First-principles data

| compound | system | functional | remark | result |
|---|---|---|---|---|
| reaction HI* → H* + I* on Rh(111) precovered with 1.9 (EtCp) per nm² | lateral cell area: 1.57 nm² | harmonic transition-state theory on RPBE//rev-vdW-DF2 | the saddle is mainly another motion than the bond's breaking; the reactant is unbound in this method, so this means little | 200 °C forward rate constant, log10(k/s⁻¹) 11.6; 300 °C forward rate constant, log10(k/s⁻¹) 11.8; 400 °C forward rate constant, log10(k/s⁻¹) 12.0 |
| cyclo[CH2CH2CHCHCH]* → CpH* + H* on Ir(100) | - | harmonic transition-state theory on rev-vdW-DF2 | this method missed its lab check on barriers | 200 °C forward rate constant, log10(k/s⁻¹) 12.5; 300 °C forward rate constant, log10(k/s⁻¹) 12.7; 400 °C forward rate constant, log10(k/s⁻¹) 12.7; common logarithm of the rate constant of the back reaction in s⁻¹ per site, at 300 °C and unit coverages 4.8 |
| step CH3OH* → CH2OH* + H* on TMM-precovered Ru(0001) (2.9 TMM/nm²) | 1.02 nm² cell, tmm: trimethylenemethane | harmonic transition-state theory on r2SCAN+rVV10//rev-vdW-DF2 | the same calculation in rev-vdW-DF2 missed its lab check on clean surfaces' barriers | 200 °C forward rate constant, log10(k/s⁻¹) 5.5; 300 °C forward rate constant, log10(k/s⁻¹) 6.3; 400 °C forward rate constant, log10(k/s⁻¹) 6.9; common logarithm of the rate constant of the back reaction in s⁻¹ per site, at 300 °C and unit coverages 7.7; log10 of the unblocked reaction probability per gas-surface encounter at 300 °C (no blocking by the layer) -6.1 |